DFT results

[AM05] monoclinic Ca₉Te₂Se [No. 12]: density of states within about 0.4 eV of the Fermi level = 0.815 states/eV per atom
[HSE12s+SOC] triclinic SnTiNb₂S₈ [No. 2]: density of states within about 0.4 eV of the Fermi level = 0.347 states/eV per atom
[HSE06] CaMgNb2B8 [Immm]: density of states within about 0.4 eV of the Fermi level = 0.177 states/eV per atom
[AM05] Sc2Nb2SnGe [Imma]: density of states within about 0.4 eV of the Fermi level = 0.788 states/eV per atom
[WC] cubic Rh₃SmC [No. 221]: density of states within about 0.4 eV of the Fermi level = 1.641 states/eV per atom, spin polarisation near the Fermi level = 78.44 %, largest spin moment on one atom = 5.299 μB
[LAK] monoclinic Al₅NP₃Sb [No. 8]: density of states within about 0.4 eV of the Fermi level = 0.052 states/eV per atom
[PBEsol] orthorhombic BiRu₂Mn [No. 71]: density of states within about 0.4 eV of the Fermi level = 0.650 states/eV per atom, spin polarisation near the Fermi level = 83.99 %, largest spin moment on one atom = 3.570 μB
[LDA] trigonal ZrSi₅C₄Ge₂ [No. 156]: density of states within about 0.4 eV of the Fermi level = 0.264 states/eV per atom
[SG4] monoclinic GaAl₃Ta₄B₄ [No. 8]: density of states within about 0.4 eV of the Fermi level = 0.353 states/eV per atom, energy of mixing from TaAlB and TaGaB in the Cmcm structure = -1.067 meV/atom
[optPBE-vdW] orthorhombic Nb₃CON [No. 44]: density of states within about 0.4 eV of the Fermi level = 0.203 states/eV per atom, energy of mixing from Nb3CN2 and Nb3CO2 in the Amm2 structure = -42.45 meV/atom
[MS-PBEl] cubic Mo₃V [No. 225]: density of states within about 0.4 eV of the Fermi level = 0.541 states/eV per atom, energy of mixing from Mo and V in the Im-3m structure = -110.5 meV/atom
[PBEsol] monoclinic Al₃Ga₂BN₂As₄ [No. 8]: density of states within about 0.4 eV of the Fermi level = 0.100 states/eV per atom
[LDA] orthorhombic LaAg₂Ca [No. 71]: density of states within about 0.4 eV of the Fermi level = 0.716 states/eV per atom
[HSE06+D3(BJ)] GeP [C2/m]: density of states within about 0.4 eV of the Fermi level = 0.033 states/eV per atom, highest zone-centre vibration of the computed cell = 398.3 cm⁻¹
[N12] orthorhombic TiZr₂HfN₂ [No. 38]: density of states within about 0.4 eV of the Fermi level = 0.506 states/eV per atom
[LDA] orthorhombic ZnBaGe [No. 63]: density of states within about 0.4 eV of the Fermi level = 0.364 states/eV per atom
[HSEsol] monoclinic La₅Si₂O₁₂ [No. 12]: density of states within about 0.4 eV of the Fermi level = 0.345 states/eV per atom
[rVV10] monoclinic SiGe₅P₆ [No. 8]: density of states within about 0.4 eV of the Fermi level = 0.079 states/eV per atom, shear modulus (Hill average) = 27.30 GPa, Young's modulus (Hill average) = 66.83 GPa, highest zone-centre vibration of the computed cell = 442.9 cm⁻¹, energy of mixing from SiP and GeP in the R-3m structure = 3.332 meV/atom, Poisson's ratio (Hill average) = 0.224
[vdW-DF-cx] Hf2AlGe2 [C2/m]: density of states within about 0.4 eV of the Fermi level = 0.393 states/eV per atom
[HSE12s] ZnY2ScN [P4/mmm]: density of states within about 0.4 eV of the Fermi level = 0.444 states/eV per atom, highest zone-centre vibration of the computed cell = 518.9 cm⁻¹
[WC] monoclinic Cu₁₀PtCo [No. 12], under an applied pressure of 3 GPa: density of states within about 0.4 eV of the Fermi level = 0.546 states/eV per atom, spin polarisation near the Fermi level = -42.75 %, largest spin moment on one atom = 1.315 μB
[HISS] orthorhombic ordered WGe₀.₂₅Si₁.₇₅ [No. 25]: density of states within about 0.4 eV of the Fermi level = 0.064 states/eV per atom
[OFR2] Ti2S3Te [Pmn21]: density of states within about 0.4 eV of the Fermi level = 0.399 states/eV per atom
[LDA] monoclinic InCdTi₁₀ [No. 12]: density of states within about 0.4 eV of the Fermi level = 1.303 states/eV per atom